We ran PET-OMAD-S (machine-learned potential) on KIn6 (Pm-3m) and found that its energy of formation is 0.2 eV/atom.